Calculations on the surface reaction BBB_ads → B2_ads + B_ads on single-crystal Mo(110) with harmonic transition-state theory on r2SCAN+rVV10//rev-vdW-DF2 (remark: the same calculation in rev-vdW-DF2 missed its lab check on barriers; a much lower path may exist) yield a log10(k_1/s⁻¹), forward step, T = 200 °C of 0.1, a log10(k_1/s⁻¹), forward step, T = 300 °C of 2.4, a log10(k_1/s⁻¹), forward step, T = 400 °C of 4.0 and a log10 of the site-normalized backward rate constant in s⁻¹ at unit coverages, 300 °C of 8.1.
With harmonic transition-state theory on optB88-vdW//rev-vdW-DF2, we obtain for the reaction CH3OH* → CH2OH* + H* on Rh(111) precovered with 6.0 CO per nm² (1.01 nm² cell) (remark: the same calculation in rev-vdW-DF2 missed its lab check on clean surfaces' barriers) a log10(k_1/s⁻¹), forward step, T = 200 °C of 5.3, a log10(k_1/s⁻¹), forward step, T = 300 °C of 6.6, a log10(k_1/s⁻¹), forward step, T = 400 °C of 7.5 and a log10 of the site-normalized backward rate constant in s⁻¹ at unit coverages, 300 °C of 7.2.
With harmonic transition-state theory on optB88-vdW//rev-vdW-DF2, we obtain for the reaction Ru(EtCp)2* + H* → Ru(EtCp)* + EtCpH* on Ru(0001) precovered with 5.0 H per nm² (1.59 nm² cell, EtCpH: 1-ethylcyclopentadiene) (remark: the same calculation in rev-vdW-DF2 missed its lab check on clean surfaces' barriers; the search may have missed a lower arrangement of the layer; only an estimate, as no saddle converged; may be too fast, as any rise to the separated fragments isn't counted) a common logarithm of the rate constant of the forward reaction in s⁻¹ per site, at 200 °C and unit coverages of -7.8, a common logarithm of the rate constant of the forward reaction in s⁻¹ per site, at 300 °C and unit coverages of -4.3 and a common logarithm of the rate constant of the forward reaction in s⁻¹ per site, at 400 °C and unit coverages of -1.8.
Calculations on the reaction Ir(acac)3* → Ir(CH3C(O)CC(CH3)O)(acac)2* + H* on Ir(111) precovered with 5.0 O per nm² (1.61 nm² cell, acac: acetylacetonate) with harmonic transition-state theory on optB88-vdW//rev-vdW-DF2 (remark: the same calculation in rev-vdW-DF2 missed its lab check on clean surfaces' barriers; may be too fast, as any rise to the separated fragments isn't counted) yield a log10(k_1/s⁻¹), forward step, T = 200 °C of 5.1, a log10(k_1/s⁻¹), forward step, T = 300 °C of 6.5 and a log10(k_1/s⁻¹), forward step, T = 400 °C of 7.5.